Computed values

compound	symmetry	method	theoretical band gap [eV]
PtAsP	P213	hybrid DFT (HSE06)	1.12